Simulation summary

When SiHCl3 on hydroxyl-covered β-Ga2O3(010), terminal OH density 5.8 nm⁻², bridging OH density 5.8 nm⁻² (not dissociated, surface concentration 0.73E14 cm-2) is calculated with HSE06-D3//r2SCAN+rVV10 (remark: not checked against measurements; at best metastable, as a reacted form is lower in r2SCAN+rVV10; a bond of the surface opens), the electronic adsorption energy ΔE_ads, exothermic negative is -1.59 eV.

When the V_O+H complex in a-SnZnO with Sn:Zn = 1:2 is calculated with HISS (remark: a learned potential made the glass; not checked against measurements), the site-to-site standard deviation of the minimum single-hop barrier from metal-bound H to a hydroxyl, q = +1 is 0.27 eV and the SD over sites of the lowest one-hop barrier, H moving among the metal atoms, q = +1 is 0.61 eV.

When the reaction MoF6* → MoF5* + F* on Si-terminated tetragonal MoSi2(112) precovered with 6.5 CH3 per nm² (1.24 nm² cell) is calculated with rev-vdW-DF2 (remark: this method missed its lab check on clean surfaces' barriers; the surface itself rearranges; the layer rearranges into a higher form than its reference, and a lower one may exist; the layer has a lower arrangement that the search missed; the saddle has no imaginary mode on a rigid slab; may include a further rebuilding of the surface; the saddle is mainly another motion than the bond's breaking), the barrier height from the adsorbed reactant to the transition state is 0.61 eV.

When Mg on Ga's site next to Mg on Ga's site in zinc-blende GaP (F-43m) (charge -1, spin 1/2, about C2v symmetry) is calculated with r2SCAN on HSE06 geometries (remark: probably depends on the cell's size), the total spin population on the Ga atoms is 0.04 electrons, the total spin population on the Mg atoms is 0.05 electrons and the total spin population on the P atoms is 0.91 electrons.

We ran RPBE//rev-vdW-DF2 on TaBr5 on the N(CH3)2-modified TaSi2(10-12) slab (silicon termination, initial N(CH3)2 surface density 3.9 per nm²) (surface cell area 1.53 nm²) (remark: the same calculation in rev-vdW-DF2 missed its lab check on clean surfaces; it may split as it lands; an adsorbed state may be short-lived; it binds differently on the clean surface) and found that its change in adsorption energy relative to the clean surface (positive = weaker binding) is 0.46 eV.

We ran LC-ωPBE-D3(BJ)/SMD//B3LYP-D4 with no outer waters on the aqueous conversion of [Mn(C4H5O6)(H2O)4]⁺ (octahedral, sextet, ligand bound by 1 alcohol OH and 1 carboxyl O, protonated at alcohol O, carboxyl O and coordinated alcohol O) to [Mn(C4H5O6)(H2O)5]⁺ (octahedral, sextet, ligand bound by 1 carboxyl O, protonated at alcohol O ×2 and carboxyl O) (balanced by liquid water; ligand, in any protonation state: L-tartrate) (remark: not checked against measurements) and found that its change in standard Gibbs free energy at 25 °C is 5.0 kJ mol⁻¹.

When Ti diffusion along the Σ11 (332)[1-10] symmetric tilt grain boundary in bcc Mo is calculated with DFT-PBEsol (remark: the same calculation in r2SCAN missed its lab check), the energy of substitutional Ti relative to the lowest-energy Ti configuration there is 0.00 eV, the relative energy of the substitutional Ti–vacancy pair on Mo sites, referenced to the most stable Ti state there is 1.74 eV and the energy of interstitial or interstitialcy Ti above the most favourable Ti configuration there is 2.20 eV.

We ran DFT-r2SCAN on a perfect crystal of WC-type TaN (pulled normal to (0001) at 0 K with the lateral lattice held and no shear, in its smallest cell, which allows no slip, tension positive) and found that its normal stress at 33.75% strain is 115.0 GPa, its normal stress at 34.5% strain is 114.7 GPa, its normal stress at 36% strain is 113.8 GPa, its normal stress at 39% strain is 110.3 GPa and its normal stress at 42% strain is 105.5 GPa.